We ran r2SCANh on cubic Cd12Zn3GeS16 [I-43m] and found that its calculated electronic band gap Eg with SOC included is 1.68 eV, its ρ is 4.56 g/cm^3 and its formation energy ΔEcp relative to the most competing phases is 47 meV atom⁻¹. We ran r²SCAN on orthorhombic FeSiB [Cmcm] and found that its ρ is 5.26 g/cm^3, its formation energy ΔEcp relative to the most competing phases is 292 meV atom⁻¹, its E_coh is 5.11 eV/atom and its DOS(EF) is 0.33 per eV per atom.